crystal  case  theory  remark  binding energy (positive if bound) relative to 2 separate atoms of interstitial H 6.5 Å into the Si (Fermi level at the VBM of Si) [eV]  binding energy (positive if bound) relative to 2 separate atoms of interstitial H 6.5 Å into the Si (Fermi level at mid-gap of Si) [eV]  binding energy (positive if bound) relative to 2 separate atoms of interstitial H 6.5 Å into the Si (Fermi level at the CBM of Si) [eV]
an O vacancy with added 2 H near the interface of HfO2/SiO2 on Si(001) (model 2)  0.0 Å into the Si from interface 1, the upper (001) face of Si against SiO2  r2SCAN meta-GGA  one site in one model; not checked against measurements  2.36  3.12  2.99